{"compound": "intermetallic CsCdIn6", "space_group": "R-3m", "method": "r2SCAN, from the Fermi surface", "⟨ħω_p⟩ [eV]": 2.38}
{"compound": "TlCuSnS3 (thallium copper tin sulfide)", "space_group": "Cmcm", "method": "r²SCAN", "volume [Å³ per atom]": 22.1}
{"compound": "Pd3Ga2Al3Si", "space_group": "Imm2", "method": "r²SCAN", "net magnetization [Bohr magnetons per atom]": 0.00}
{"compound": "Yb2IrIn8", "space_group": "P4/mmm", "method": "PBEsol with the coupling to phonons", "Sommerfeld coefficient [mJ/(mol K²)]": 13.65}
{"compound": "SnO(CO3)", "space_group": "Amm2", "method": "r2SCAN+rVV10", "density ρ [g cm⁻³]": 5.59, "cohesive energy [eV per atom]": 5.10}
{"compound": "Mg2Ga2N (magnesium gallium nitride)", "space_group": "P-3m1", "method": "r2SCAN+rVV10, for the best-conducting or the mean polarisation", "first plasmon energy Ep (best-conducting or mean polarisation) [eV]": 12.88}
{"compound": "TiZrB2C", "space_group": "R3m", "method": "phonons alone in PBEsol, at 300 K", "electronic mean free path ℓ at T = 300 K [nm]": 39.3}
{"compound": "Suzuki-type MgLi6Br8", "space_group": "Fm-3m", "method": "r²SCAN", "density ρ [g cm⁻³]": 3.54, "formation energy ΔEcp relative to the most competing phases [meV per atom]": 4, "cohesive energy [eV per atom]": 3.19}
{"compound": "LiPt3Cd2H (lithium platinum cadmium hydride)", "space_group": "P4/mmm", "method": "r²SCAN", "formation enthalpy [eV per atom]": -0.41}
{"compound": "KLi3TiSe4 (potassium lithium titanium selenide)", "space_group": "R3m", "method": "r2SCAN+rVV10", "formation energy ΔEcp relative to the most competing phases [meV per atom]": 15}
{"compound": "HfTiO4", "space_group": "I-4m2", "method": "r²SCAN", "optical dielectric constant": 4.94, "frequency of the lowest Γ-point optical mode [1/cm]": -131, "maximum phonon frequency ω_max at Γ (with NAC) [1/cm]": 813}
{"compound": "SrLuScO4 (strontium lutetium scandium oxide)", "space_group": "Cmc2_1", "method": "r²SCAN", "volume [Å³ per atom]": 13.3}